Task: estimate the transition-state theory on r2SCAN+rVV10 result for one Kr atom in low-density amorphous SiO2 (at the bottleneck of one simulation cell, within a ring of 8 Si and 8 O, centered 2.36 Å from the nearest atom of the unperturbed glass, shortest contact Kr···O 2.78 Å) (remark: not checked against measurements; the glass is a bond-switching model; uncertain by an order of magnitude or more; a real film may be far more permeable).
Answer: log_10 of the 200 °C dilute-gas permeability through that cell, expressed in mol s⁻¹ m⁻¹ Pa⁻¹ -25.2, log_10 of the 400 °C dilute-gas permeability through that cell, expressed in mol s⁻¹ m⁻¹ Pa⁻¹ -21.9 and log_10 of the 900 °C dilute-gas permeability through that cell, expressed in mol s⁻¹ m⁻¹ Pa⁻¹ -18.6